DFT results

* CsMo(SO4)2 (space group P-3): r²SCAN+U formation energy relative to the convex hull 0.0 meV/atom, density 3.66 g/cc